Simulation summary

MN15 run on Bi2 S1 Sn2 Te4 in R3m, rhombohedral, lattice fixed to that of Ge2Bi2STe4 finished: calculated minimum direct energy gap = 1.521 eV
optPBE-vdW run on krypton in Pm-3n, cubic, pressure: 1.5 GPa (remark: without LO-TO splitting) finished: highest phonon wavenumber at q = 0 (without LO–TO splitting) = 122 cm⁻¹
HSE06 run on Pb2 S2 Se2 Ti1 in Fmm2, orthorhombic finished: calculated minimum direct energy gap = 2.185 eV, hole effective mass mh* harmonically averaged over directions = 0.365 m_0
HSE06 run on Nb1 Ta2 in Fd-3m, cubic finished: ΔHf = 0.13 eV/atom
SCAN run on TiTe2 in P63/mmc finished: DOS within ~0.2 eV of EF = 0.556 states/eV per atom
PET-OMat-S (machine-learned potential) run on La1 Pd1 Ru1 Y1 in F-43m, cubic finished: bulk modulus = 86 GPa
HSE06 run on Hf2Ru6B in Fm-3m finished: frequency of the lowest Γ-point optical mode (negative values denote imaginary frequencies) = 95.63 cm⁻¹
r2SCAN+D3(BJ) run on copper selenite in P-1, triclinic, pressure: 8 GPa (remark: not the ground state) finished: crystallographic density Dx = 5.777 g/cm^3, mean nearest-neighbor separation = 1.758 angstrom, shortest bond length from O to its first coordination sphere = 1.666 angstrom, ΔV/V0 = -20.40 %